formula	space group	case	theory	remark	result
LiAgSiS3	C2221, #20	phosphorus replacing sulfur (PS)	the study of a defect (r2SCAN+rVV10, along one configuration coordinate)	-	Huang-Rhys factor of the defect 10.4
As4S3	Pnma	P on S's site	the study of a defect (r2SCAN+rVV10, along one configuration coordinate)	relaxed again to a volume 9% larger than its try's	Huang-Rhys factor of the defect 6.2; acceptor-related photoluminescence bandwidth (room temperature) 0.24 eV
AgCuGaBS4	Pc, #7	phosphorus replacing sulfur (PS)	the study of a defect (r2SCAN+rVV10, along one configuration coordinate)	-	Huang-Rhys factor of the defect 3.4
CuZn14Ga3Al6TaV7N32	P1	Li on Zn's site	the study of a defect (r2SCAN, along one configuration coordinate)	-	Huang-Rhys factor of the defect 2.3; acceptor-related photoluminescence bandwidth (room temperature) 0.30 eV
Cd2BeO3	Cmc21, #36	nitrogen replacing oxygen (NO)	the study of a defect (r2SCAN, along one configuration coordinate)	-	Huang-Rhys factor of the defect 11.2; acceptor-related photoluminescence bandwidth (room temperature) 0.45 eV
(As4S5)(S8)3	P1, #1	phosphorus replacing sulfur (PS)	the study of a defect (r2SCAN+rVV10, along one configuration coordinate)	-	Huang-Rhys factor of the defect 28.1; acceptor-related photoluminescence bandwidth (room temperature) 0.37 eV
Ag2MgGeS4	I-4, #82	phosphorus replacing sulfur (PS)	the study of a defect (r2SCAN, along one configuration coordinate)	-	Huang-Rhys factor of the defect 6.6; acceptor-related photoluminescence bandwidth (room temperature) 0.27 eV
Al5As3S3	Pc, #7	germanium replacing arsenic (GeAs)	the study of a defect (r2SCAN+rVV10, along one configuration coordinate)	-	Huang-Rhys factor of the defect 6.2; acceptor-related photoluminescence bandwidth (room temperature) 0.29 eV
SrSc2O4	Cmcm, #63	nitrogen replacing oxygen (NO)	the study of a defect (r2SCAN, along one configuration coordinate)	-	Huang-Rhys factor of the defect 19.8; acceptor-related photoluminescence bandwidth (room temperature) 0.67 eV
Li2AgI3	C2/m, #12	tellurium replacing iodine (TeI)	the study of a defect (r2SCAN+rVV10, along one configuration coordinate)	-	Huang-Rhys factor of the defect 23.9; acceptor-related photoluminescence bandwidth (room temperature) 0.41 eV
YPO4	P21/c	N on O's site	the study of a defect (r2SCAN, along one configuration coordinate)	-	Huang-Rhys factor of the defect 18.1; acceptor-related photoluminescence bandwidth (room temperature) 0.83 eV
rock-salt ZnO	Fm-3m, #225	nitrogen replacing oxygen (NO)	the study of a defect (r2SCAN, along one configuration coordinate)	-	Huang-Rhys factor of the defect 11.3; acceptor-related photoluminescence bandwidth (room temperature) 0.40 eV
RbGaSe2	C2/c, #15	arsenic replacing selenium (AsSe)	the study of a defect (r2SCAN, along one configuration coordinate)	-	Huang-Rhys factor of the defect 25.3
LiPb3SiSe4Cl3	P63, #173	arsenic replacing selenium (AsSe)	the study of a defect (r2SCAN, along one configuration coordinate)	-	Huang-Rhys factor of the defect 20.8
MgGeP2	Pca21, #29	lithium replacing magnesium (LiMg)	the study of a defect (r2SCAN, along one configuration coordinate)	-	Huang-Rhys factor of the defect 5.5; acceptor-related photoluminescence bandwidth (room temperature) 0.25 eV
Na4Zn3Se5	Pnma	As on Se's site	the study of a defect (r2SCAN, along one configuration coordinate)	-	Huang-Rhys factor of the defect 25.5
ordered Hf0.5Zr0.5O2	P21, #4	nitrogen replacing oxygen (NO)	the study of a defect (r2SCAN, along one configuration coordinate)	-	Huang-Rhys factor of the defect 19.6; acceptor-related photoluminescence bandwidth (room temperature) 0.64 eV
In2GaAlP4	P2221	Si on P's site	the study of a defect (r2SCAN+rVV10, along one configuration coordinate)	-	Huang-Rhys factor of the defect 3.4; acceptor-related photoluminescence bandwidth (room temperature) 0.20 eV
Sc2SeS2	Immm, #71	phosphorus replacing sulfur (PS)	the study of a defect (r2SCAN, along one configuration coordinate)	-	Huang-Rhys factor of the defect 13.5; acceptor-related photoluminescence bandwidth (room temperature) 0.39 eV
Si4Te5Se3	P21/c	Sb on Te's site	the study of a defect (r2SCAN+rVV10, along one configuration coordinate)	-	Huang-Rhys factor of the defect 5.7; acceptor-related photoluminescence bandwidth (room temperature) 0.24 eV
Cu2Zn5BeAl2Se4S6	C2, #5	arsenic replacing selenium (AsSe)	the study of a defect (r2SCAN, along one configuration coordinate)	-	Huang-Rhys factor of the defect 9.9; acceptor-related photoluminescence bandwidth (room temperature) 0.29 eV
ordered Mg0.5Cd0.5BeS2	Pc, #7	phosphorus replacing sulfur (PS)	the study of a defect (r2SCAN, along one configuration coordinate)	-	Huang-Rhys factor of the defect 7.7; acceptor-related photoluminescence bandwidth (room temperature) 0.34 eV
AgAlSnSe4	I-4, #82	beryllium replacing aluminum (BeAl)	the study of a defect (r2SCAN, along one configuration coordinate)	-	Huang-Rhys factor of the defect 28.0; acceptor-related photoluminescence bandwidth (room temperature) 0.42 eV
Bi2WO6	Aea2, #41	nitrogen replacing oxygen (NO)	the study of a defect (r2SCAN, along one configuration coordinate)	-	Huang-Rhys factor of the defect 20.3; acceptor-related photoluminescence bandwidth (room temperature) 0.53 eV